Calculated properties

crystal; space group; system; theory; result
BN; F-43m, #216; B-site vacancy, charge -2, spin 1/2, about C3v symmetry, nucleus: B with 4 N at 1.48 to 1.61 Å, 4.02 Å from the atom with the most spin, mean of 3 alike; hybrid DFT (HSE06); "nuclear quadrupole coupling constant of ¹¹B -1.28 MHz; nuclear quadrupole coupling asymmetry η 0.23; N↑ − N↓ in the atom's Voronoi cell 0.002 electrons; p-projected spin magnetization within the atom's PAW sphere 0.001 electrons"
zinc-blende Si0.5Ge0.5; -; pair made of a Si-site vacancy and a B substitutional on Si, an ordered alloy, charge -1, spin 1, about Cs symmetry, nucleus: B with 4 Ge at 2.08 to 2.19 Å, part of the defect, 5.89 Å from the atom with the most spin; r²SCAN on HSE06 geometries; "nuclear quadrupole coupling constant of ¹¹B 0.54 MHz; N↑ − N↓ in the atom's Voronoi cell 0.009 electrons"
diamond cubic Si; Fd-3m; B on Si's site next to interstitial Mn, charge +1, spin 5/2, about C3v symmetry, nucleus: B with 4 Si at 2.09 to 2.18 Å and 1 Mn at 2.21 Å, part of the defect, 2.21 Å from the atom with the most spin; r²SCAN on HSE06 geometries; "nuclear quadrupole coupling constant of ¹¹B -0.71 MHz; N↑ − N↓ in the atom's Voronoi cell 0.074 electrons"
quartz (SiO2); P3221, #154; pair made of a B substitutional on Si and a B substitutional on Si, charge -1, spin 1/2, about C1 symmetry, nucleus: B with 4 O at 1.43 to 1.59 Å, part of the defect, 1.59 Å from the atom with the most spin; hybrid DFT (HSE06); "nuclear quadrupole coupling constant of ¹¹B 1.13 MHz; nuclear quadrupole coupling asymmetry η 0.22; N↑ − N↓ in the atom's Voronoi cell -0.011 electrons; s-orbital spin population in the atom's PAW sphere -0.004 electrons; p-projected spin magnetization within the atom's PAW sphere -0.012 electrons"
4H-SiC; P63mc; B on Si's site next to interstitial O, 4H polytype, charge 0, spin 1/2, on the hexagonal site of Si, about C1 symmetry, nucleus: B with 1 O at 1.38 Å and 2 C at 1.59 Å, part of the defect, 2.59 Å from the atom with the most spin; hybrid DFT (HSE06); "nuclear quadrupole coupling constant of ¹¹B 4.33 MHz; nuclear quadrupole coupling asymmetry η 0.35; N↑ − N↓ in the atom's Voronoi cell 0.018 electrons"
AlN; -; B substitutional on Al, charge +1, spin 1/2, about Cs symmetry, nucleus: B with 3 N at 1.53 Å, part of the defect, 2.7 Å from the atom with the most spin; r²SCAN on HSE06 geometries; "nuclear quadrupole coupling constant of ¹¹B 3.68 MHz; N↑ − N↓ in the atom's Voronoi cell -0.001 electrons"